DFT results

Compound, System, Theory, Remark, Result
α-cristobalite SiO2(101) surface with 4.9 single silanol groups per nm², "band of the O-H stretch of hydrogen-bonded OH bonded to Si (the higher in wavenumber of 2 such; one mode per cell) at the reacting site after the step O-H* + SiMe2(NMe2)2 → O-SiMe2(NMe2)* + HNMe2, 1.6 nm² cell", PBEsol, not checked against measurements; the product may have lower forms, "infrared intensity (per cell, field normal to the surface) 0.2 km/mol"
low-density a-InGaZnO4 model with ρ = 5.24 g·cm⁻³, "In atom (neighbours O at 2.11, 2.15, 2.33 and 2.34 Å; nearest metal Ga at 2.95 Å; 1.94 Å from the defect) with the most spin in its sphere at an O vacancy (charge +1; the missing O was bonded to 1 In, 1 Ga and 2 Zn; nearest metals In at 1.9 Å, Zn at 2.3 Å, Zn at 2.4 Å, Ga at 2.7 Å and Zn at 3.6 Å)", HSE06 on r2SCAN geometries, a learned potential made the glass; this form is never the stable one in HSE06, net s spin on the atom (in its PAW sphere) 0.207 electrons; net p spin on the atom (in its PAW sphere) 0.079 electrons; net d spin on the atom (in its PAW sphere) 0.001 electrons